At the r2SCAN's bands with HSE06's correction to the gap (with spin-orbit coupling) level, HgAgAsTe₃ (Cc) (temperature: 300, doping: 20) shows a calculated bandgap including spin-orbit coupling (negative if the bands overlap) of 0.99 eV.

According to r2SCAN's bands with HSE06's correction to the gap (with spin-orbit coupling), Sr2Sn (Fm-3m) (temperature: 300, doping: 20) has a calculated bandgap including spin-orbit coupling (negative if the bands overlap) of 0.84 eV.

According to r2SCAN's bands with HSE06's correction to the gap (with spin-orbit coupling), NiCs₂As₂ (Cmcm) (temperature: 300, doping: 20) has a calculated bandgap including spin-orbit coupling (negative if the bands overlap) of 1.58 eV.

At the r2SCAN's bands with HSE06's correction to the gap (with spin-orbit coupling) level, SnCu₄RaSe₄ (Amm2) (temperature: 300, doping: 20) shows a calculated bandgap including spin-orbit coupling (negative if the bands overlap) of 1.16 eV.